Simulation summary

- AgMg(110)–HfO2(101) (tetragonal zirconia type) interface: r2SCAN+rVV10 spacing 2.05 Å
- Re(0001)–berlinite-type GaPO4(01−12) interface: r2SCAN+rVV10 spacing 1.78 Å
- Ni(111)–rhombohedral perovskite-type LaAlO3(10−10) interface: r2SCAN+rVV10 spacing 1.29 Å
- Co(0001) on Ga2O3(100) (β-gallia structure): r2SCAN+rVV10 spacing 2.24 Å
- Ag(111)–scheelite-type BaWO4(001) interface: r2SCAN+rVV10 spacing 2.55 Å
- Ir(111) on TiSi2(111) (C54 structure): r2SCAN+rVV10 spacing 1.58 Å
- Mo(110)–β-NaFeO2-type MgSiN2(010) interface: r2SCAN+rVV10 spacing 1.84 Å
- Cd(0001)–rhombohedral perovskite-type LaAlO3(10−10) interface: r2SCAN+rVV10 spacing 2.32 Å
- CuAu(101)–Sr-terminated orthorhombic perovskite-type SrZrO3(010) interface: r2SCAN+rVV10 spacing 2.69 Å
- Pd(111) on ZrO2(001) (baddeleyite structure): r2SCAN+rVV10 spacing 1.65 Å
- Sn(100) on NaF(110) (rock salt structure): r2SCAN+rVV10 spacing 2.81 Å
- Rh(111)–rutile-type SnO2(110) interface: r2SCAN+rVV10 spacing 1.68 Å
- Pd(111) on LaScO3(100) (orthorhombic perovskite structure): r2SCAN+rVV10 spacing 1.95 Å
- CuPd(110)–B-type pentoxide-type Ta2O5(111) interface: r2SCAN+rVV10 spacing 1.79 Å
- Ru(0001) on ZnO(11−20) (wurtzite structure): r2SCAN+rVV10 spacing 2.09 Å
- Cu(111)–TiSi2(010) (C49 type) interface: r2SCAN+rVV10 spacing 1.88 Å